First-principles data

- Pt2Pu2Ge (space group P4/mbm, tetragonal): DFT-HSE06 (remark: not the ground state; doubtful: the cell isn't fully relaxed) N(E) within ~0.2 eV of EF 0.444 states/eV per atom, degree of spin polarisation around EF 19.29 %, largest local spin magnetic moment μ_spin 4.721 Bohr magnetons
- Ru3Ge (space group P63/mmc): DFT-PBEsol N(E) within ~0.2 eV of EF 1.483 states/eV per atom, GH 22.53 GPa, modulus of elasticity (Hill average) 65.82 GPa, elastic modulus C11 315.1 GPa, elastic modulus C12 291.8 GPa, elastic modulus C13 210.7 GPa
- BaRh3Cd2 (space group P6/mmm): DFT-r2SCAN N(E) within ~0.2 eV of EF 1.067 states/eV per atom
- AuNi2Hf2 (space group P4/mbm, tetragonal), (100) biaxial strain, ε = -3%: DFT-PBEsol N(E) within ~0.2 eV of EF 0.505 states/eV per atom, ΔE vs. the undeformed cell 26.49 meV/atom, mean biaxial stress (tension positive) -9.466 GPa
- Fe4Pd3Ni (space group I4/mmm), +1.6% biaxial strain in the (001) plane, other dimensions held: DFT-r2SCAN N(E) within ~0.2 eV of EF 0.617 states/eV per atom, degree of spin polarisation around EF -57.12 %, largest local spin magnetic moment μ_spin 3.143 Bohr magnetons
- Ta2ZnC (space group R-3m), on the lattice of Mo2ZnC: DFT-r2SCAN N(E) within ~0.2 eV of EF 0.220 states/eV per atom, mean carrier speed at the Fermi energy 4.306 10⁵ m/s, GH 120.4 GPa, modulus of elasticity (Hill average) 313.1 GPa, elastic modulus C11 462.4 GPa, elastic modulus C12 192.2 GPa
- In2AsP (space group P4/mmm, tetragonal), +1.5% shear, axes [001] and [110]: BEEF-vdW N(E) within ~0.2 eV of EF 0.632 states/eV per atom
- Co2RhInC (space group P4/mmm, tetragonal): mBEEF (remark: doubtful: a missing or small moment may come from starting with too little spin, or none) N(E) within ~0.2 eV of EF 0.498 states/eV per atom
- Sc5Sb (space group Cmmm, orthorhombic), constrained to the Ti5Sb lattice: optB88-vdW N(E) within ~0.2 eV of EF 1.332 states/eV per atom
- Pb4Sn5Si (space group Cm, monoclinic): DFT-PBEsol N(E) within ~0.2 eV of EF 0.162 states/eV per atom
- Pt2RuTiSi5 (space group P3m1, trigonal), uniaxial strain ∥ [0001]: -0.75%: DFT-r2SCAN N(E) within ~0.2 eV of EF 0.331 states/eV per atom, ΔE vs. the undeformed cell 0.544 meV/atom, uniaxial stress (tension positive) -1.311 GPa
- TiSb3P (space group Pm, monoclinic), +3% axial strain along [010] at fixed cross-section: DFT-r2SCAN N(E) within ~0.2 eV of EF 0.632 states/eV per atom, uniaxial stress (tension positive) 2.212 GPa
- Ru5Ir (space group Cmmm, orthorhombic): DFT-PBEsol N(E) within ~0.2 eV of EF 0.972 states/eV per atom
- Co2ZrMg (space group Fm-3m, cubic), (110) biaxial strain, ε = +4.5%: OFR2 N(E) within ~0.2 eV of EF 0.425 states/eV per atom, mean carrier speed at the Fermi energy 3.110 10⁵ m/s
- NiPd2HfGe2 (space group P-4m2, tetragonal), constrained to the TiPd2NiGe2 lattice: DFT-PBEsol N(E) within ~0.2 eV of EF 0.635 states/eV per atom
- SrIr2B2 (space group Fddd): DFT-HSE06 N(E) within ~0.2 eV of EF 0.102 states/eV per atom
- SrLi2In2P2 (space group R-3m, rhombohedral), constrained to the Na2Li2SrP2 lattice: rMS-RPBEl N(E) within ~0.2 eV of EF 0.348 states/eV per atom
- Pt7Co2 (space group P-31m, trigonal): MS-PBEl N(E) within ~0.2 eV of EF 0.799 states/eV per atom, degree of spin polarisation around EF -4.62 %, largest local spin magnetic moment μ_spin 2.179 Bohr magnetons
- Co2TiSc (space group P4/mmm, tetragonal): optB86b-vdW N(E) within ~0.2 eV of EF 0.784 states/eV per atom, mean carrier speed at the Fermi energy 2.957 10⁵ m/s, degree of spin polarisation around EF 7.56 %, largest local spin magnetic moment μ_spin 0.570 Bohr magnetons
- Mg2ZrMoN4 (space group P2/m): MS-PBEl N(E) within ~0.2 eV of EF 0.400 states/eV per atom
- Pt5Dy2Si2 (space group P4/mmm, tetragonal): DFT-r2SCAN (remark: doubtful) N(E) within ~0.2 eV of EF 1.120 states/eV per atom
- BiCa3O6 (space group R-3, rhombohedral): DFT-r2SCAN N(E) within ~0.2 eV of EF 1.272 states/eV per atom
- WVTa2C3 (space group Cm, monoclinic): mTASK N(E) within ~0.2 eV of EF 0.308 states/eV per atom
- TcCsF6 (space group R-3m, rhombohedral): DFT-r2SCAN (remark: doubtful: the average over energy may be far from the value at the Fermi level itself, and can even change the other way) N(E) within ~0.2 eV of EF 1.935 states/eV per atom